Simulation summary

An As interstitial in PdSiSe3 (No. 12) was studied in the study of a defect (r2SCAN+rVV10, against HSE06's band edges), where its defect formation energy (DFE) with EF at the center of the band gap, under defect-favoring growth conditions equals 2.53 eV and its energy to form the interstitial from its elemental reservoir at a mid-gap Fermi level equals 2.10 eV.
Interstitial Ag in clinoenstatite (MgSiO3) (P21/c) was studied in the study of a defect (r2SCAN, against HSE06's band edges), where its defect formation energy (DFE) with EF at the center of the band gap, under defect-favoring growth conditions equals 4.08 eV and its energy to form the interstitial from its elemental reservoir at a mid-gap Fermi level equals 4.08 eV.
A P interstitial in InSb was studied in the study of a defect (r2SCAN, against HSE06's band edges), where its defect formation energy (DFE) with EF at the center of the band gap, under defect-favoring growth conditions equals 2.17 eV and its energy to form the interstitial from its elemental reservoir at a mid-gap Fermi level equals 1.91 eV.
Within the study of a defect (r2SCAN, against HSE06's band edges), a H interstitial in SnGe2O6 (No. 15) is found to have a defect formation energy (DFE) with EF at the center of the band gap, under defect-favoring growth conditions of -0.45 eV.
Within the study of a defect (r2SCAN, against HSE06's band edges), a P interstitial in rock salt CdO is found to have a defect formation energy (DFE) with EF at the center of the band gap, under defect-favoring growth conditions of -1.26 eV and an energy to form the interstitial from its elemental reservoir at a mid-gap Fermi level of -4.49 eV.
A native Pb interstitial in Pb4Zr3TiO12 (No. 107) was studied in the study of a defect (r2SCAN, against HSE06's band edges), where its defect formation energy (DFE) with EF at the center of the band gap, under defect-favoring growth conditions equals 2.33 eV and its energy to form the interstitial from its elemental reservoir at a mid-gap Fermi level equals 2.33 eV.
Within the study of a defect (r2SCAN+rVV10, against HSE06's band edges), Li on Cd's site in Cd4Te3Se (Pmm2) is found to have a defect formation energy (DFE) with EF at the center of the band gap, under defect-favoring growth conditions of 0.29 eV.
Within the study of a defect (r2SCAN, against HSE06's band edges), As on Te's site in Bi2O2Te (I4/mmm) is found to have a defect formation energy (DFE) with EF at the center of the band gap, under defect-favoring growth conditions of 1.51 eV.